## Mg2HfGa5 (C2/m)
LDA (VWN) results
remark: doubtful
density of electronic states g(E) within roughly 0.4 eV on either side of the Fermi level: 0.383 states/eV per atom

## Pt₄SSe₅Te₂ (Pm), neutral Pt vacancy (next to 1 S, 3 Se and 2 Te), vs. pure elements, 24 atoms/cell
r2SCAN+D3(BJ) results
formation enthalpy: 2.90 eV